We ran transition-state theory on r2SCAN+rVV10 on the reaction O-Ti(OMe)3* + H2O → O-Ti(OH)(OMe)2* + MeOH (co-reactant's ligand exchange; following O-H* + Ti(OMe)4 → O-Ti(OMe)3* + MeOH; the grafted Ti is bonded to one O and one OH of the surface) on α-cristobalite SiO$_2$(101) surface with 4.9 single silanol groups/nm² (1.63 nm² cell) (remark: this method missed its lab check on barriers; the products lie above the transition state) and found that its log10(k/s⁻¹) from the adsorbed state at 100 °C is 9.1, its log10(k/s⁻¹) from the adsorbed state at 200 °C is 9.7, its log10(k/s⁻¹) from the adsorbed state at 300 °C is 10.1 and its log10(k/s⁻¹) from the adsorbed state at 400 °C is 10.4. We ran rev-vdW-DF2 on Ir(CH$_2$CHCH$_2$)(CO)$_3$* dissociation to Ir(CH$_2$CHCH$_2$)(CO)$_2$* + CO* on CO-precovered Ir(211) (7.7 CO nm⁻²) (1.82 nm² cell) (remark: this method missed its lab check on clean surfaces' barriers; an adsorbed state may be short-lived; it may split as it lands) and found that its transition-state energy relative to the adsorbed reactant is 0.07 eV. We ran RPBE//r2SCAN+rVV10 on the etch step CHF3(g) → CHF2 (on 1 O and 1 Ti) + F (on 1 Ti) (CHF3 breaking its C-F bond) on (001)-oriented tetragonal SrTiO$_3$ with a clean TiO$_2$-terminated surface (1.21 nm² cell) (remark: not checked against measurements) and found that its intrinsic activation energy (relative to the adsorbed reactant) is 1.51 eV, its ΔE$_{TS}$ (relative to the separated reactants) is 1.61 eV, its reverse activation energy is 3.02 eV and its largest cumulative energy rise between any state and a later one on the reaction pathway is 1.61 eV. When an In atom (bonded to 5 O; 3.93 Å from the defect) at an O vacancy (charge +2; the missing O was bonded to 3 In and 1 Zn; nearest metals Zn at 2.0 Å, In at 2.4 Å, In at 2.5 Å, In at 2.6 Å and In at 3.3 Å) in amorphous In-Zn mixed oxide with a molar In-to-Zn ratio of 2:1 is calculated with DFT (r2SCAN) (remark: such values missed their lab check, which had only other elements; a learned potential made the glass), the QCC C_Q for In-115 is 214 MHz and the asymmetry parameter of the nuclear quadrupole interaction is 0.65. We ran DFT (r2SCAN) on an O atom (neighbours Ga at 1.93 Å (which has 4 O), In at 2.11 Å (5 O), In at 2.23 Å (5 O), In at 2.31 Å (6 O); 2.26 Å from the defect) at an O vacancy holding one H (charge +1; as H on metal; the missing O was bonded to 4 In; nearest metals In at 2.1 Å, In at 2.1 Å, In at 2.4 Å, In at 2.5 Å and Ga at 3.4 Å) in amorphous In-Ga mixed oxide with a molar In-to-Ga ratio of 2:1 (remark: not checked against measurements; a learned potential made the glass; without the cell's charged background, about 0.2 eV higher per unit of positive charge; with the core hole its sign may differ) and found that its initial-state ΔBE(O 1s) vs. the O mean in the defect-free film is 0.42 eV and its change in the atom's initial-state O 1s binding energy on introducing the defect is 0.79 eV. We ran DFT (r2SCAN) on N on the O site neighboring Sr on the Hf site ($\mathrm{N_{O}}$–$\mathrm{Sr_{Hf}}$) in monoclinic HfO$_2$ (charge -1, on the O site with 3 Hf at 2.04 to 2.14 Å) and found that its O Bader charge averaged over 2 atoms located 3.1 Å from the center of the defect is -1.34 e, its atoms-in-molecules (AIM) charge of one oxygen atom 3.5 Å from the defect's center is -1.36 e, its atoms-in-molecules (AIM) charge of one hafnium atom 3.5 Å from the defect's center is 2.64 e and its O Bader charge averaged over 2 atoms located 3.9 Å from the center of the defect is -1.34 e. We ran DFT (r2SCAN) on bulk InP (F-43m) in which 1.56% of the phosphorus sites are occupied by antimony (impurity density 3.1×10²⁰ cm⁻³) (periodic array of neutral dopants, at the undoped r2SCAN+rVV10 lattice, no spin-orbit coupling) (remark: the same calculation in HSE06 missed its lab check) and found that its calculated doping-induced band gap change between the host-like band edges is -0.023 eV. When Sc on the Zr site neighboring the H interstitial ($\mathrm{Sc_{Zr}}$–$\mathrm{H_{i}}$) in monoclinic ZrO$_2$ (No. 14) (charge +1, spin 1/2, about C1 symmetry, nucleus: O with 3 Zr at 2.02 to 2.24 Å, 2.77 Å from the atom with the most spin) is calculated with PBEsol on HSE06 geometries (remark: a lower, rearranged state exists), the a$_{iso}$(¹⁷O) is -5.75 MHz, the A$_{dip}$(¹⁷O) (A∥ = A$_{iso}$ + 2A_dip) is -11.2 MHz, the C$_Q$(¹⁷O) is -0.99 MHz and the net spin within the atom's Voronoi cell is 0.072 electrons. When a Ga atom (bonded to 4 O; 3.96 Å from the defect) at an O vacancy (charge 0; the missing O was bonded to 2 Ga and 1 Zn; nearest metals Ga at 1.5 Å, Ga at 1.6 Å, Zn at 2.4 Å, Zn at 3.1 Å and Ga at 3.2 Å) in amorphous Ga-Zn mixed oxide with a molar Ga-to-Zn ratio of 2:1 is calculated with LAK on r2SCAN geometries (remark: such values missed their lab check; a learned potential made the glass), the ⁷¹Ga QCC (C_Q) is 17.5 MHz. When the reaction H(surface) + HBr(g) → Br(surface) + H2(g) on H-terminated Ge(110) (one H per top Ge atom) with 4.4 H per nm² replaced by Br (1.36 nm² cell) is calculated with rev-vdW-DF2//r2SCAN+rVV10 (remark: r2SCAN+rVV10 missed its lab check on metals), the avg. reaction energy, zero to current coverage is -0.86 eV and the ΔE$_r$ averaged over the coverage interval starting at 2.2 nm⁻² and ending at this coverage is -0.79 eV. When one Kr atom in amorphous Y2Si2O7 (at one cell's bottleneck, in a ring of 2 Y, 3 Si and 5 O atoms, centred 1.69 Å from the nearest atom of the undisturbed glass, closest contact Kr to O 2.53 Å) is calculated with r2SCAN on r2SCAN+rVV10 geometries (remark: not checked against measurements; a learned potential made the glass; bonds of the glass change), the E$_a$ for permeation (highest transition state on the easiest route through the glass vs. the free gas) is 4.15 eV and the diffusion activation energy E$_D$ (maximum along the most favourable pathway through the glass, measured from the most stable site) is 3.05 eV. We ran rev-vdW-DF2 on the reaction BH2OC(CF3)(CHC(CF3)(O))* → BHOC(CF3)(CHC(CF3)(O))* + H* on Cu(111) and found that its ZPVE correction to the forward barrier height is -0.16 eV.